Simulation summary

| crystal | symmetry | system | functional | remark | ΔH relative to Pnma [meV/atom] |
|---|---|---|---|---|---|
| Cl1 H1 | Pm-3m, no. 221 | at 1.5 GPa | rSCAN | doubtful: it includes the strain energy of another functional's geometry | 1851 |
| C1 S2 | P42/mnm, no. 136 | at 1.5 GPa | rVV10 | - | 19.31 |